Calculated properties

Q: What does r2SCAN+rVV10 give for one Ar atom in methylated silica glass (SiCOH) with three Si atoms for every two methyl groups (simulation cell Si₂₇C₁₈O₄₅H₅₄) (guest at the saddle point, in the migration bottleneck of one glass model, centred 1.77 Å from the nearest atom before gas insertion, tightest contact Ar to H 2.46 Å) (remark: the glass is a bond-switching model; what the saddle joins is unconfirmed; the top is approximate, as no saddle converged)?
A: The Bader charge of Ar is 0.00 e, the largest displacement of an atom of the glass is 1.36 Å and the strain energy of the glass is 0.22 eV.

Q: What does r2SCAN+rVV10 give for one Ar atom in amorphous SiO₂ with one OH group per six Si atoms (Si₃₆O₇₅H₆ model) (bottleneck in one amorphous cell, ringed by 10 Si and 10 O atoms, centred 0.64 Å from the closest atom of the unperturbed matrix, shortest contact d(Ar–H) = 2.32 Å, at the TS) (remark: the glass is a bond-switching model)?
A: The Bader charge of Ar is 0.00 e, the largest displacement of an atom of the glass is 1.86 Å and the strain energy of the glass is 1.36 eV.

Q: What does r2SCAN+rVV10 give for one Ar atom in TiO₂ (amorphous) (most stable site in a single supercell, center 2.34 Å from the nearest unperturbed host atom, shortest guest–host distance d(Ar–O) = 2.63 Å, static) (remark: a learned potential made the glass)?
A: The Bader charge of Ar is -0.01 e, the largest displacement of an atom of the glass is 0.30 Å and the strain energy of the glass is 0.39 eV.

Task: estimate the r2SCAN+rVV10 result for one Ar atom in Si₄O₅N₂ (amorphous) (most stable site in a single supercell, center 2.71 Å from the nearest unperturbed host atom, shortest guest–host distance d(Ar–O) = 2.85 Å, static) (remark: a learned potential made the glass).
Answer: Bader charge of Ar 0.00 e, largest displacement of an atom of the glass 0.15 Å and strain energy of the glass 0.05 eV

Q: What does r2SCAN+rVV10 give for one Ar atom in amorphous carbon-doped silicon oxide (SiCOH) with a methyl/Si molar ratio of unity (represented by Si₂₂C₂₂O₃₃H₆₆) (most stable site in a single supercell, center 2.87 Å from the nearest unperturbed host atom, shortest guest–host distance d(Ar–H) = 2.94 Å, static) (remark: the glass is a bond-switching model)?
A: The Bader charge of Ar is -0.01 e, the largest displacement of an atom of the glass is 0.11 Å and the strain energy of the glass is 0.00 eV.

Task: estimate the r2SCAN+rVV10 result for one Ar atom in amorphous SiBCN with 8 at.% H (Si₂₈B₂₄N₅₄C₈H₁₀ model) (at one cell's bottleneck, in a ring of 4 Si, 4 B, 2 C and 6 N atoms, centred 1.71 Å from the nearest atom of the undisturbed glass, closest contact Ar to H 2.22 Å, at the transition state) (remark: the glass is a bond-switching model).
Answer: Bader charge of Ar -0.03 e, largest displacement of an atom of the glass 0.72 Å and strain energy of the glass 0.48 eV

Q: What does r2SCAN+rVV10 give for one Ar atom in a-SiN:H ([H] = 20 at.%, cell composition Si₄₄N₆₂H₂₆) (most stable site in a single supercell, center 2.05 Å from the nearest unperturbed host atom, shortest guest–host distance d(Ar–H) = 2.28 Å, static) (remark: the glass is a bond-switching model)?
A: The Bader charge of Ar is -0.03 e, the largest displacement of an atom of the glass is 0.53 Å and the strain energy of the glass is 0.15 eV.

Task: estimate the r2SCAN+rVV10 result for one Ar atom in Ta₂O₅ (amorphous) (most stable site in a single supercell, center 2.51 Å from the nearest unperturbed host atom, shortest guest–host distance d(Ar–O) = 2.74 Å, static) (remark: a learned potential made the glass).
Answer: Bader charge of Ar -0.01 e, largest displacement of an atom of the glass 0.25 Å and strain energy of the glass 0.15 eV

Q: What does r2SCAN+rVV10 give for one Ar atom in hydrogenated a-SiCN containing 21 atom % H (Si₄₆N₃₂C₂₆H₂₈ supercell) (most stable site in a single supercell, center 2.52 Å from the nearest unperturbed host atom, shortest guest–host distance d(Ar–H) = 2.58 Å, static) (remark: the glass is a bond-switching model)?
A: The Bader charge of Ar is -0.02 e, the largest displacement of an atom of the glass is 0.08 Å and the strain energy of the glass is 0.01 eV.

Q: What does r2SCAN+rVV10 give for one Ar atom in GeS₂ (amorphous) (saddle point at a single cell's diffusion bottleneck, in an Ge9S9 ring, centered 2.43 Å from the closest atom of the guest-free glass, closest contact d(Ar–S) = 3.12 Å) (remark: a learned potential made the glass; the top is approximate, as no saddle converged)?
A: The Bader charge of Ar is -0.03 e, the largest displacement of an atom of the glass is 0.70 Å and the strain energy of the glass is 0.27 eV.

Task: estimate the r2SCAN+rVV10 result for one Ar atom in amorphous silicon oxycarbide with 9% C and no H (modelled as Si42C10O64) (at one cell's bottleneck, in a ring of 7 Si and 7 O atoms, centred 2.26 Å from the nearest atom of the undisturbed glass, closest contact Ar to O 2.60 Å, at the transition state) (remark: the glass is a bond-switching model).
Answer: Bader charge of Ar -0.01 e, largest displacement of an atom of the glass 0.35 Å and strain energy of the glass 0.39 eV

Q: What does r2SCAN+rVV10 give for one Ar atom in amorphous SiO2 of low density (at one cell's bottleneck, in a ring of 8 Si and 8 O atoms, centred 2.74 Å from the nearest atom of the undisturbed glass, closest contact Ar to O 2.90 Å, at the transition state) (remark: the glass is a bond-switching model)?
A: The Bader charge of Ar is 0.00 e, the largest displacement of an atom of the glass is 0.16 Å and the strain energy of the glass is 0.05 eV.

Task: estimate the r2SCAN+rVV10 result for one Ar atom in amorphous sp²-bonded BN (at one cell's lowest site, centred 3.15 Å from the nearest atom of the undisturbed glass, closest contact Ar to B 3.16 Å, at rest) (remark: the glass is a bond-switching model).
Answer: Bader charge of Ar -0.02 e, largest displacement of an atom of the glass 0.04 Å and strain energy of the glass 0.01 eV

Task: estimate the r2SCAN+rVV10 result for one Ar atom in Si₄₀C₄₄H₆₀ model of a-SiC:H at 42 at% H (guest at the saddle point, in the migration bottleneck of one glass model, centred 0.98 Å from the nearest atom before gas insertion, tightest contact Ar to H 2.23 Å) (remark: the glass is a bond-switching model; the top is approximate, as no saddle converged).
Answer: Bader charge of Ar -0.03 e, largest displacement of an atom of the glass 1.37 Å and strain energy of the glass 1.59 eV

Task: estimate the r2SCAN+rVV10 result for one Ar atom in Al₂SiO₅ (amorphous) (most stable site in a single supercell, center 2.45 Å from the nearest unperturbed host atom, shortest guest–host distance d(Ar–O) = 2.71 Å, static) (remark: a learned potential made the glass).
Answer: Bader charge of Ar -0.03 e, largest displacement of an atom of the glass 0.30 Å and strain energy of the glass 0.20 eV